| Compound | Space group | System | Method | Remark | Isotropic ¹⁰³Rh hyperfine coupling a [MHz] | Anisotropic ¹⁰³Rh hyperfine constant b (A∥ = a + 2b) [MHz] |
|---|---|---|---|---|---|---|
| α-Al2O3 | R-3c | Rh on Al's site, charge +1, spin 1/2, about C1 symmetry, nucleus: Rh with 6 O at 1.94 to 1.98 Å, part of the defect and with the most spin | DD-PBE0 on HSE06 geometries | transition-metal guests' couplings missed their lab check; the orbital term is left out, and may be large | 47.8 | -24.3 |